Calculated properties

Within r2SCAN+rVV10, the (20-1) face of NaAu4Ga2 (P21/c, monoclinic) is found to have a surface energy of 1.0 J/m2.